Calculated properties

1. (11-20)-oriented CuSSeZn surface [P3m1], d$_{slab}$ = 7.6 Å: PBE+D4 DOS within ~0.2 eV of E$_{F}$ 0.486 states/eV per atom
2. (100)-oriented Ir$_{3}$Rh surface [I4/mmm], d$_{slab}$ = 3.8 Å: DFT-LDA DOS within ~0.2 eV of E$_{F}$ 2.005 states/eV per atom
3. (111)-oriented fluorite-type AuIn$_{2}$ surface, d$_{slab}$ = 7.5 Å: PBE+D3(BJ) DOS within ~0.2 eV of E$_{F}$ 0.433 states/eV per atom
4. BaScGeSi [Amm2], (010) surface, 8.5 Å film: GGA-PBE DOS within ~0.2 eV of E$_{F}$ 0.942 states/eV per atom
5. (010)-oriented GeIrPtSi surface [Pmc2$_{1}$], d$_{slab}$ = 12.2 Å: r2SCAN+SOC DOS within ~0.2 eV of E$_{F}$ 0.189 states/eV per atom
6. (001)-oriented AuHf$_{2}$ surface [I4/mmm], d$_{slab}$ = 17.3 Å: GGA-PBEsol DOS within ~0.2 eV of E$_{F}$ 1.084 states/eV per atom
7. TaVN2 [Imm2], (100) surface, 8.5 Å film: GGA-PBEsol DOS within ~0.2 eV of E$_{F}$ 0.664 states/eV per atom
8. AuInSe2 [R3m], sheet, 3 layers: PBE+D3(BJ) DOS within ~0.2 eV of E$_{F}$ 0.180 states/eV per atom
9. Zn, (0001) film, about 7 Å thick, with Hg for the outermost Zn: RPBE (remark: doubtful) DOS within ~0.2 eV of E$_{F}$ 0.275 states/eV per atom
10. Mo (molybdenum) [Im-3m], (001) face, d$_{slab}$ = 9.4 Å: RPBE DOS within ~0.2 eV of E$_{F}$ 0.930 states/eV per atom
11. AuCd, (11-20)-oriented film, approximately 8 Å thick: GGA-PBEsol (remark: doubtful) DOS within ~0.2 eV of E$_{F}$ 0.453 states/eV per atom
12. (11-20)-oriented IrRu surface [R-3m], d$_{slab}$ = 6.8 Å: PW91 DOS within ~0.2 eV of E$_{F}$ 1.400 states/eV per atom
13. (11-20)-oriented elemental bismuth-I surface, d$_{slab}$ = 4.6 Å: DFT-LDA DOS within ~0.2 eV of E$_{F}$ 0.320 states/eV per atom
14. hexagonal FeTe [P63/mmc], (10-10) surface, 10.7 Å film: DFT-LDA DOS within ~0.2 eV of E$_{F}$ 1.245 states/eV per atom, electron spin polarization in an energy window around E$_{F}$ -38.89 %, largest on-site spin moment 2.301 Bohr magnetons
15. NbSSe [R3m], 2D sheet, number of layers: 2: PBE+D3(BJ) DOS within ~0.2 eV of E$_{F}$ 0.874 states/eV per atom
16. (110)-oriented modified-fluorite ruthenium oxide surface, d$_{slab}$ = 6.8 Å: r²SCAN DOS within ~0.2 eV of E$_{F}$ 0.578 states/eV per atom
17. (11-20)-oriented AsIn$_{2}$P surface [R-3m], d$_{slab}$ = 9.8 Å: DFT-LDA DOS within ~0.2 eV of E$_{F}$ 0.557 states/eV per atom
18. In2Sb2Se3Te3 [Cm]: PBE+D3(BJ) (remark: doubtful) DOS within ~0.2 eV of E$_{F}$ 0.091 states/eV per atom
19. WP$_{2}$ (tungsten diphosphide) [Cmc2$_{1}$], (010) face, d$_{slab}$ = 11.1 Å: GGA-PBEsol DOS within ~0.2 eV of E$_{F}$ 0.382 states/eV per atom
20. (001)-oriented fcc copper surface, d$_{slab}$ = 7.1 Å: GGA-PBE DOS within ~0.2 eV of E$_{F}$ 0.321 states/eV per atom
21. osbornite (titanium mononitride): GGA-PBEsol DOS within ~0.2 eV of E$_{F}$ 0.405 states/eV per atom, average band velocity magnitude at E$_{F}$ 7.284 10⁵ m/s
22. (010)-oriented FeB-type titanium monoboride surface, d$_{slab}$ = 9.1 Å: GGA-PBEsol DOS within ~0.2 eV of E$_{F}$ 0.615 states/eV per atom
23. (11-20)-oriented θ-tantalum mononitride surface, d$_{slab}$ = 5.9 Å: GGA-PBEsol DOS within ~0.2 eV of E$_{F}$ 0.561 states/eV per atom
24. Cu2Sb, (100) film, about 8 Å thick, with Mn for the outermost Cu: DFT-LDA DOS within ~0.2 eV of E$_{F}$ 0.882 states/eV per atom, electron spin polarization in an energy window around E$_{F}$ -41.44 %, largest on-site spin moment 3.535 Bohr magnetons